DFT results

| crystal | case | functional | remark | layer-resolved out-of-plane cation–anion polar shift (cation layer 2) [Å] | layer-resolved out-of-plane cation–anion polar shift (cation layer 3) [Å] | layer-resolved out-of-plane cation–anion polar shift (cation layer 4) [Å] | layer-resolved out-of-plane cation–anion polar shift (cation layer 5) [Å] | layer-resolved out-of-plane cation–anion polar shift (cation layer 6) [Å] | layer-resolved out-of-plane cation–anion polar shift (cation layer 7) [Å] |
|---|---|---|---|---|---|---|---|---|---|
| short-circuited TiN(111)/Hf0.5Zr0.5O2(001)/TiN(111) capacitor with a polar Pca2_1 film and Ti-terminated electrodes | 8 cation planes thick, ordered alloy, rock-salt TiN strained to fit the film, abrupt single-domain model, polarization counted from cubic fluorite, polarized from bottom to top, with one added O atom in the bottom electrode, one per 79 Å², neutral cell, planes counted from the interface that the polarization points away from | r²SCAN+rVV10 | not checked against measurements; an electrode reconstructed; the defect may be spread over several sites; the film became distorted at an interface | 0.25 | 0.26 | 0.26 | 0.26 | 0.26 | 0.17 |